First-principles data

According to DFT (r2SCAN), Sr2Mg2In3 in Cmcm, no. 63 has a density of states at the Fermi level of 0.56 per eV per atom.